| formula | space group | system | theory | remark | result |
|---|---|---|---|---|---|
| hydrogenated amorphous silicon, with 10% H (modelled as H12Si108) | - | reaction Si-Si + CH3OH → Si-OCH3 + H-Si of one molecule with one Si-Si bond, at one 2.43 Å bond picked for a low product, with the attacked Si bonded to 4 Si, and the leaving Si to 4 Si at angles of 62°, 91° and 119° to the bond | r²SCAN+rVV10 | this method missed its lab check on reaction energies; a learned potential made the glass; some cells of the glass have a lower form | Gibbs free energy of reaction at 25 °C with each gas at 1 bar -0.75 eV; Gibbs free energy of reaction at 400 °C with each gas at 1 bar 0.00 eV; Gibbs free energy of reaction at 900 °C with each gas at 1 bar 0.96 eV |
| ZrSiO4 | I4_1/amd | vacancy–H complex (v_O–H_i), charge -1, atom: Si with 3 O at 1.68 to 1.70 Å, 1.4 Å from the defect | r²SCAN ΔSCF | such values missed their lab check; the frozen core may make Si's shifts 10 to 20% too large | ΔBE(Si 2p) vs. defect-free bulk -1.75 eV; Si 2p initial-state CLS vs. defect-free bulk -0.93 eV; screening contribution to the Si 2p binding-energy shift with respect to the pristine crystal -0.82 eV |
| the aqueous cleavage of the Si-O bond of SiF3-OGa(OH)2(H2O) (a cluster model of a silicate of Ga) by H3PO4 | - | 3 further explicit waters, etchant at 1 mol/L, associative path | LC-ωPBE-D3(BJ)/SMD//B3LYP-D4 | this method missed its lab check; includes the metal's uptake of water; the metal may hold too few waters; forms with a further bridge, which can be much lower, were left out | free energy of the pre-reaction complex with respect to the isolated reactants at 25 °C -17.7 kJ mol⁻¹; relative Gibbs energy of TS1 (Si-O formation, 25 °C, separated reactants taken as zero) 6.2 kJ mol⁻¹; G(first intermediate, adduct) − G(separated reactants) at 25 °C -11.9 kJ mol⁻¹; ΔG(separated reactants → TS2) at 25 °C with 2 H transfers in TS2 7.6 kJ mol⁻¹; ΔG(IM2) relative to isolated reactants (adduct, T = 25 °C) -8.0 kJ mol⁻¹; Gibbs free energy of TS3 (Si-O bond formation) relative to the separated reactants at 25 °C 7.2 kJ mol⁻¹ |
| beta-Ga2O3 | - | Cl–Zn complex (Cl_O–Zn_Ga), charge state 0, O site with 3 Ga neighbours at 1.84–1.94 Å and Ga site with 4 O neighbours at 1.84–1.87 Å | r2SCAN | such values missed their lab check | initial-state O 1s core-level binding-energy shift relative to the perfect crystal, averaged over 3 atoms 3.9 Å from the defect center (2nd highest value among 3 site types at that distance) 0.06 eV; initial-state O 1s core-level binding-energy shift relative to the perfect crystal (single atom 3.9 Å from the defect center, highest value among 3 inequivalent sites at that distance) 0.10 eV |
| α-quartz SiO2 | P3_221 | S–Zr complex (S_O–Zr_Si), M_tot = 0 μ_B at q = 0, M_tot = 1 μ_B at q = -1 | HISS + one-dimensional multiphonon theory with HSE06 coupling | depends on where the coupling is taken; such values missed their lab check badly, and real capture can be far faster | direct NMP electron capture cross section, 300 K, charge state 0 2.8e-14 cm² |
| SiI3(ads) → SiI2(ads) + I(ads) on Ni-terminated δ-Ni2Si(100) (axes b < a < c), Si-precovered at 13.4 nm⁻² | - | slab cell with a surface area of 1.05 nm² | r²SCAN+rVV10//rev-vdW-DF2 | the same calculation in rev-vdW-DF2 missed its lab check on clean surfaces' barriers; the surface itself rearranges; the clean surface's value is doubtful | change in transition-state energy from the clean surface, with both energies relative to the gas 1.90 eV |
| pristine surface of amorphous Al2O3 | - | surface Al atom (bonded to 3 O, and to C and Zn of the adsorbate; level with the adsorbate-free surface's top heavy atom) beside intact adsorbed ZnEt2, areal coverage of 0.90 per square nanometer | r²SCAN on r²SCAN+rVV10 geometries | one small patch, and a learned potential made the glass; at best metastable, as a reacted form is lower; a bond of the surface opens | ground-state Bader charge of Al 2.45 e; Al Bader charge (core-hole state, incl. hole charge) 2.81 e |
| hydroxylated wurtzite ZnO(0001) (5.6 bridging OH/nm²) | - | surface O atom (bonded to H and Zn, and to Si of the adsorbate; donating an H bond to O; 0.6 Å above the adsorbate-free surface's top heavy atom) beside intact adsorbed SiHCl3, areal coverage of 0.92 per square nanometer | r²SCAN on r²SCAN+rVV10 geometries | the slab has an unscreened polarization field; at best metastable, as a reacted form is lower; a bond of the surface opens | ground-state Bader charge of O -1.48 e; O Bader charge (core-hole state, incl. hole charge) -0.91 e |
| clean (0001) surface of hexagonal La2O3 | - | surface O atom (bonded to O and 3 La; 1.4 Å below the adsorbate-free surface's top heavy atom) beside reacted F2 (split into 2 × F (on La)), areal coverage of 0.83 per square nanometer | HSE06 ΔSCF on r²SCAN+rVV10 geometries | its lab check passed, but had no case like this; other products may be lower; a little less sure, as it converged slowly | EB(O 1s) (adsorbate-free surface E_vac = 0, calibrated to one experimental line) 536.27 eV |
| hydrolytic Si–Si scission of SiF3-Si(SiH3)2GeH3, a cluster model for SiGe, in water | - | microsolvated by 3 additional waters, in pure water, associative channel | r²SCAN-D4/SMD//B3LYP-D4 | this method missed its lab check | free energy of activation ΔG_act (25 °C, max. rise from reactants or any prior minimum) 66.0 kJ mol⁻¹; common logarithm of the transition-state theory (TST) rate per bond per second in pure water at 25 °C 1.2 |
| the reaction HCOOH* → COOH* + H* on Ru(0001) precovered with 2.9 PF3 per nm² | - | 1.02 nm² cell | harmonic transition-state theory on r²SCAN+rVV10//rev-vdW-DF2 | the same calculation in rev-vdW-DF2 missed its lab check on clean surfaces' barriers | decadic logarithm of the forward rate coefficient in s⁻¹ at 200 °C 11.2; decadic logarithm of the forward rate coefficient in s⁻¹ at 300 °C 11.4; decadic logarithm of the forward rate coefficient in s⁻¹ at 400 °C 11.5; log10 of the reverse rate coefficient in s⁻¹ per surface site at 300 °C, for unit coverages of the reacting species 4.7 |
| dissociation of adsorbed Al(C2H5)2(CH3O) into adsorbed Al(C2H5)(CH3O) and C2H5 on the Al-terminated (110) surface of D0₂₃ ZrAl3 | - | - | optB88-vdW//rev-vdW-DF2 | the same calculation in rev-vdW-DF2 missed its lab check | forward activation barrier from the adsorbed reactant 0.07 eV; energy of the activated complex relative to the reactant in the gas phase -2.02 eV |
| ordered Hf0.5Zr0.5O2 | Pc | Ag replacing Hf, polar orthorhombic phase, Hf and Zr in alternate (001) planes, charge -1, atom: O with 2 Zr at 2.06 to 2.17 Å, 1 Hf at 2.09 Å and 1 Ag at 2.58 Å, 2.6 Å from the defect | r2SCAN | - | ground-state Bader charge of O -1.31 e; defect-induced change in the Bader charge on oxygen 0.03 e |
| bare (110) surface of GaAs | - | etch step *AsH + HBr(g) → Br (on 1 Ga) + *AsH-H (HBr splitting its H-Br bond; once the site has reacted with 1 HBr), A_cell = 1.35 nm² | HSE06-D3(BJ)//r²SCAN+rVV10 | not checked against measurements | relative energy of the product (separated reactants = 0) -0.68 eV |
| hydroxylated monoclinic HfO2(-111), with 2.3 terminal OH, 2.3 bridging OH and 2.3 H2O per nm² | - | C atom (in C5H7O2; bonded to 3 H and C; C-C 1.49 Å) of reacted acetylacetone (enol) (split into C5H7O2 (on Hf) and H (on O)), coverage 0.76 per nm² | r²SCAN+rVV10 | other products may be lower | d(C–H) 1.09 Å; height along the surface normal, measured from the adsorbate-free slab's topmost heavy atom 1.4 Å |
| amorphous In-Ga-Zn oxide (In:Ga:Zn = 2:1:3) | - | Zn atom (bonded to 5 O; 3.81 Å from the defect) at an O vacancy holding one H (charge +1; as H on metal; the missing O was bonded to 1 In, 1 Ga and 1 Zn; nearest metals Zn at 1.9 Å, In at 2.2 Å, In at 3.0 Å, Zn at 3.1 Å and Zn at 3.1 Å) | r2SCAN | not checked against measurements; a learned potential made the glass; includes a lasting rearrangement of the glass; without the cell's charged background, about 0.2 eV higher per unit of positive charge; with the core hole its sign may differ | ΔEB(Zn 1s, initial state) with respect to the pristine-film Zn average -0.63 eV; change in the atom's initial-state Zn 1s binding energy on introducing the defect -0.05 eV |